Calculated properties

r2SCAN run on Y-Pd-Zn compound Y₄Pd₃Zn (Pmm2) finished: C11 = 97.5 GPa, C12 = 66.0 GPa, C13 = 64.0 GPa, C22 = 112 GPa, C23 = 77.4 GPa, C33 = 112 GPa
r2SCAN run on K₂NaYF₆ (potassium sodium yttrium fluoride) (Fm-3m) finished: C11 = 90.8 GPa, C12 = 17.7 GPa, C44 = 14.4 GPa
r2SCAN run on HfTi4S8 (R-3m) finished: average volume per atom = 18.7 Å^3/atom
r2SCAN run on Ba₄AgAuO (barium silver gold oxide) (Cmcm) finished: wavelength of the reflectance dip = 460 nm, reflectivity at the bottom of the spectral dip = 21 %